{"formula": "Tl2GaSn(AsO4)3", "sg": "P213", "case": "temperature: 300", "xc": "r2SCAN", "lattice thermal conductivity in its best direction at 300 K by the Boltzmann equation in r2SCAN [W/(m K)]": 1.06, "mean lattice thermal conductivity with one isotope of each element at 300 K by the Boltzmann equation in r2SCAN [W/(m K)]": 1.06, "share of the heat-carrying phonons' scattering that is by four-phonon collisions at 300 K by the Boltzmann equation in r2SCAN [%]": 21.6, "free path beyond which half of the heat is carried at 300 K by the Boltzmann equation in r2SCAN [nm]": 32.7, "lattice thermal conductivity along a at 300 K by the Boltzmann equation in r2SCAN [W/(m K)]": 1.06, "lattice thermal conductivity along b at 300 K by the Boltzmann equation in r2SCAN [W/(m K)]": 1.06}
{"formula": "KInSb4", "sg": "#5", "case": "temperature: 300", "xc": "r2SCAN+rVV10", "lattice thermal conductivity in its best direction at 300 K by the Boltzmann equation in r2SCAN [W/(m K)]": 1.70, "mean lattice thermal conductivity with one isotope of each element at 300 K by the Boltzmann equation in r2SCAN [W/(m K)]": 1.03, "share of the heat-carrying phonons' scattering that is by four-phonon collisions at 300 K by the Boltzmann equation in r2SCAN [%]": 18.0, "free path beyond which half of the heat is carried at 300 K by the Boltzmann equation in r2SCAN [nm]": 18.9, "lattice thermal conductivity along a at 300 K by the Boltzmann equation in r2SCAN [W/(m K)]": 1.70, "lattice thermal conductivity along b at 300 K by the Boltzmann equation in r2SCAN [W/(m K)]": 1.01}
{"formula": "CdSb2", "sg": "#92", "xc": "r2SCAN+rVV10", "lattice thermal conductivity in its best direction at 300 K by the Boltzmann equation in r2SCAN [W/(m K)]": 2.72}
{"formula": "BiInGe2Te6", "sg": "#146", "case": "temperature: 300", "xc": "r2SCAN+rVV10", "lattice thermal conductivity in its best direction at 300 K by the Boltzmann equation in r2SCAN [W/(m K)]": 1.99, "mean lattice thermal conductivity with one isotope of each element at 300 K by the Boltzmann equation in r2SCAN [W/(m K)]": 1.54, "share of the heat-carrying phonons' scattering that is by four-phonon collisions at 300 K by the Boltzmann equation in r2SCAN [%]": 6.9, "free path beyond which half of the heat is carried at 300 K by the Boltzmann equation in r2SCAN [nm]": 38.8, "lattice thermal conductivity along a at 300 K by the Boltzmann equation in r2SCAN [W/(m K)]": 1.99, "lattice thermal conductivity along b at 300 K by the Boltzmann equation in r2SCAN [W/(m K)]": 1.99}
{"formula": "InAlSb2", "sg": "P-4m2", "case": "temperature: 300", "xc": "r2SCAN+rVV10", "lattice thermal conductivity in its best direction at 300 K by the Boltzmann equation in r2SCAN [W/(m K)]": 16.98, "mean lattice thermal conductivity with one isotope of each element at 300 K by the Boltzmann equation in r2SCAN [W/(m K)]": 15.83, "share of the heat-carrying phonons' scattering that is by four-phonon collisions at 300 K by the Boltzmann equation in r2SCAN [%]": 17.5, "free path beyond which half of the heat is carried at 300 K by the Boltzmann equation in r2SCAN [nm]": 213.2, "lattice thermal conductivity along a at 300 K by the Boltzmann equation in r2SCAN [W/(m K)]": 16.98, "lattice thermal conductivity along b at 300 K by the Boltzmann equation in r2SCAN [W/(m K)]": 16.98}
{"formula": "Zn2GeSiP4", "sg": "I-4", "xc": "r2SCAN", "lattice thermal conductivity in its best direction at 300 K by the Boltzmann equation in r2SCAN [W/(m K)]": 31.26}
{"formula": "NaLiMgSiS4", "sg": "#7", "case": "temperature: 300", "xc": "r2SCAN+rVV10", "lattice thermal conductivity in its best direction at 300 K by the Boltzmann equation in r2SCAN [W/(m K)]": 3.09, "mean lattice thermal conductivity with one isotope of each element at 300 K by the Boltzmann equation in r2SCAN [W/(m K)]": 2.29, "share of the heat-carrying phonons' scattering that is by four-phonon collisions at 300 K by the Boltzmann equation in r2SCAN [%]": 18.0, "free path beyond which half of the heat is carried at 300 K by the Boltzmann equation in r2SCAN [nm]": 36.4, "lattice thermal conductivity along a at 300 K by the Boltzmann equation in r2SCAN [W/(m K)]": 1.96, "lattice thermal conductivity along b at 300 K by the Boltzmann equation in r2SCAN [W/(m K)]": 1.76}
{"formula": "LaTiSbO6", "sg": "#149", "xc": "r2SCAN", "lattice thermal conductivity in its best direction at 300 K by the Boltzmann equation in r2SCAN [W/(m K)]": 5.30}
{"formula": "GdSiBO5", "sg": "P21/c", "case": "temperature: 300", "xc": "r2SCAN", "remark": "without scattering by spins", "lattice thermal conductivity in its best direction at 300 K by the Boltzmann equation in r2SCAN [W/(m K)]": 9.26, "mean lattice thermal conductivity with one isotope of each element at 300 K by the Boltzmann equation in r2SCAN [W/(m K)]": 8.42, "lattice thermal conductivity along a at 300 K by the Boltzmann equation in r2SCAN [W/(m K)]": 7.61, "lattice thermal conductivity along b at 300 K by the Boltzmann equation in r2SCAN [W/(m K)]": 8.25, "lattice thermal conductivity along c at 300 K by the Boltzmann equation in r2SCAN [W/(m K)]": 9.18}
{"formula": "ordered Cd0.5Zn0.5Sb1.5As0.5", "sg": "#14", "xc": "r2SCAN", "lattice thermal conductivity in its best direction at 300 K by the Boltzmann equation in r2SCAN [W/(m K)]": 5.15}
{"formula": "MgAlIrS4", "sg": "#74", "case": "temperature: 300", "xc": "r2SCAN", "lattice thermal conductivity in its best direction at 300 K by the Boltzmann equation in r2SCAN [W/(m K)]": 23.27, "mean lattice thermal conductivity with one isotope of each element at 300 K by the Boltzmann equation in r2SCAN [W/(m K)]": 18.37, "share of the heat-carrying phonons' scattering that is by four-phonon collisions at 300 K by the Boltzmann equation in r2SCAN [%]": 3.0, "free path beyond which half of the heat is carried at 300 K by the Boltzmann equation in r2SCAN [nm]": 145.6, "lattice thermal conductivity along a at 300 K by the Boltzmann equation in r2SCAN [W/(m K)]": 23.27, "lattice thermal conductivity along b at 300 K by the Boltzmann equation in r2SCAN [W/(m K)]": 14.99}
{"formula": "La3Au3Bi3As", "sg": "#161", "case": "temperature: 300", "xc": "r2SCAN", "lattice thermal conductivity in its best direction at 300 K by the Boltzmann equation in r2SCAN [W/(m K)]": 1.14, "mean lattice thermal conductivity with one isotope of each element at 300 K by the Boltzmann equation in r2SCAN [W/(m K)]": 1.04, "share of the heat-carrying phonons' scattering that is by four-phonon collisions at 300 K by the Boltzmann equation in r2SCAN [%]": 7.1, "free path beyond which half of the heat is carried at 300 K by the Boltzmann equation in r2SCAN [nm]": 53.7, "lattice thermal conductivity along a at 300 K by the Boltzmann equation in r2SCAN [W/(m K)]": 0.99, "lattice thermal conductivity along b at 300 K by the Boltzmann equation in r2SCAN [W/(m K)]": 0.99}
{"formula": "LaSnSbO6", "sg": "#149", "case": "temperature: 300, grain: 20", "xc": "r2SCAN", "lattice thermal conductivity in its best direction at 300 K by the Boltzmann equation in r2SCAN [W/(m K)]": 9.34, "mean lattice thermal conductivity with one isotope of each element at 300 K by the Boltzmann equation in r2SCAN [W/(m K)]": 8.48, "share of the heat-carrying phonons' scattering that is by four-phonon collisions at 300 K by the Boltzmann equation in r2SCAN [%]": 3.9, "free path beyond which half of the heat is carried at 300 K by the Boltzmann equation in r2SCAN [nm]": 32.2, "lattice thermal conductivity along a at 300 K by the Boltzmann equation in r2SCAN [W/(m K)]": 9.34, "lattice thermal conductivity along b at 300 K by the Boltzmann equation in r2SCAN [W/(m K)]": 9.34}
{"formula": "Ag3AuIn2Ga2Te8", "sg": "#3", "xc": "r2SCAN+rVV10", "lattice thermal conductivity in its best direction at 300 K by the Boltzmann equation in r2SCAN [W/(m K)]": 0.50}
{"formula": "Al2Si2O7", "sg": "Fdd2", "xc": "r2SCAN", "lattice thermal conductivity in its best direction at 300 K by the Boltzmann equation in r2SCAN [W/(m K)]": 26.04}
{"formula": "CsRbPbSnBi2", "sg": "#19", "case": "temperature: 300", "xc": "r2SCAN", "lattice thermal conductivity in its best direction at 300 K by the Boltzmann equation in r2SCAN [W/(m K)]": 0.16, "mean lattice thermal conductivity with one isotope of each element at 300 K by the Boltzmann equation in r2SCAN [W/(m K)]": 0.14, "share of the heat-carrying phonons' scattering that is by four-phonon collisions at 300 K by the Boltzmann equation in r2SCAN [%]": 19.0, "free path beyond which half of the heat is carried at 300 K by the Boltzmann equation in r2SCAN [nm]": 9.8, "lattice thermal conductivity along a at 300 K by the Boltzmann equation in r2SCAN [W/(m K)]": 0.13, "lattice thermal conductivity along b at 300 K by the Boltzmann equation in r2SCAN [W/(m K)]": 0.16}